Simulation summary

| crystal | symmetry | functional | remark | result |
|---|---|---|---|---|
| AuHf₃N | Pm3̄m | rVV10 | - | Poisson's ratio (Hill) 0.295; polycrystalline P-wave velocity 4.418 km s⁻¹; transverse sound velocity v_t of the polycrystalline aggregate 2.382 km s⁻¹; Debye temperature Θ_D from the average sound velocity 305.2 K |
| La₃Se₄ | R3̄m | r2SCAN+rVV10 | doubtful | Poisson's ratio (Hill) 0.320 |